{"formula": "La2PtSe", "sg": "P63/mmc", "xc": "r²SCAN+rVV10", "ε_2 at 3 eV excluding the intraband (Drude) term": 5.0, "ε_2 at 5 eV excluding the intraband (Drude) term": 8.9}
{"formula": "Ir6Ti2B", "sg": "P4/mmm, tetragonal", "xc": "r2SCAN meta-GGA", "ε_2 at 3 eV excluding the intraband (Drude) term": 37, "ε_2 at 5 eV excluding the intraband (Drude) term": 9.0}